With r²SCAN, we obtain for LiCdP [P6_3mc] a net magnetic moment μ of 0.0 μB per atom.

With r²SCAN, we obtain for NaLiMnSe2 [P3m1] a net magnetic moment μ of 0.0 μB per atom.

Calculations on HfZr2B4Cl2 [P-3m1] with optB86b-vdW yield a net magnetic moment μ of 0.0 μB per atom.

With r²SCAN, we obtain for RuZn3 [I4/mmm] a net magnetic moment μ of 0.0 μB per atom.